Calculations on Pd2In (space group Pnma) ((011) top surface, current along [100], single crystal with fully diffuse surfaces) with r2SCAN + a Boltzmann size-effect model (remark: not checked against measurements; its bulk resistivity comes from a calculation that missed its lab check) yield a film resistivity ρ at t = 5 nm, T = 295 K of 51.9 micro-ohm cm, a film resistivity ρ at t = 10 nm, T = 295 K of 38.0 micro-ohm cm and a film resistivity ρ at t = 20 nm, T = 295 K of 30.3 micro-ohm cm.

With r2SCAN + a Boltzmann size-effect model, we obtain for YCoSi2 (space group Cmcm) ((111) top surface, current along [10-1], single crystal with fully diffuse surfaces) (remark: not checked against measurements; its bulk resistivity comes from a calculation that missed its lab check) a film resistivity ρ at t = 5 nm, T = 295 K of 28.2 micro-ohm cm, a film resistivity ρ at t = 10 nm, T = 295 K of 22.9 micro-ohm cm and a film resistivity ρ at t = 20 nm, T = 295 K of 20.3 micro-ohm cm.